Simulation summary

Formula & Space group & Theory & Result \\
\hline
Mg$_2$Ge$_3$O$_8$ & P4$_3$32 & DFT (r2SCAN) & density 4.67 g/cm³; energy above competing phases 47 meV/atom; cohesive energy 5.09 eV/atom \\
Cr2AuB2 & I-4m2 & DFT (r2SCAN) & density 10.33 g/cm³; energy above competing phases 89 meV/atom; cohesive energy 4.81 eV/atom; states at Fermi level 0.29 per eV per atom \\